At the SevenNet-l3i5 (machine-learned potential) level, Fe3Ir2PdNi6 in Pmm2 (+2.4% biaxial strain in the (001) plane, other dimensions held) shows a total energy per atom referenced to zero strain of 18.24 meV atom⁻¹ and an average in-plane normal stress (+ tensile, − compressive) of 9.574 GPa.
At the rigid-ion Morse (force field) level, MgAl2O4 in R3m (-2.4% strain applied along the [11-20] axis) shows a total energy per atom referenced to zero strain of 4.124 meV atom⁻¹ and a uniaxial stress σ (positive in tension) of -5.994 GPa.
At the PET-OMAD-S (machine-learned potential) level, BaZn2As2 in P-3m1 ((0001)-plane biaxial strain: -2%) shows a total energy per atom referenced to zero strain of 6.536 meV atom⁻¹ and an average in-plane normal stress (+ tensile, − compressive) of -2.345 GPa.
According to CHGNet 0.3.0 (machine-learned potential), Au2Co2TeO6 in C2/m ((010)-plane biaxial strain: +1.5%) has a total energy per atom referenced to zero strain of 2.269 meV atom⁻¹ and an average in-plane normal stress (+ tensile, − compressive) of 1.615 GPa.